When the ScBaAs(101) surface in P4/nmm (11.9-Å-thick slab) is calculated with optB88-vdW, the density of states within about 0.2 eV of the Fermi level is 1.136 states/eV per atom. We ran DFT-PBEsol on the Ir2LaGeSi(100) surface in I4mm (8.3-Å-thick slab) and found that its work function is 4.17 eV. When VTa3N4 in P-6m2 is calculated with rev-vdW-DF2, the calculated gap between filled and empty levels is 0.000 eV. When a neutral vacancy on the S sublattice (VS) (site 1 of 3) in CrLa3BeS7 in P6_3 (pure-element reservoirs, 24-atom supercell) is calculated with hybrid DFT (HSE06) (remark: not the ground state; doubtful: it includes the strain energy of another functional's geometry), the formation energy is 3.06 eV. When a (100) surface slab of AlPdMg4 (about 10 Å thick, with silver in place of the outermost magnesium) is calculated with hybrid DFT (HSE06) (remark: doubtful), the density of states within about 0.2 eV of the Fermi level is 0.291 states/eV per atom. We ran hybrid DFT (HSE06) on Zr at the Mo position (ZrMo) in MoTaN in P4/nmm (1/8 substitution) and found that its substitution energy is 0.85 eV. When Co4Hf2ScSi4 in C2/m is calculated with TASK, the density of states within about 0.4 eV of the Fermi level is 0.560 states/eV per atom. We ran HISS+SOC on a two-dimensional crystal of ThCaI6 in C2/m (2 ML) and found that its calculated smallest direct gap is 3.801 eV.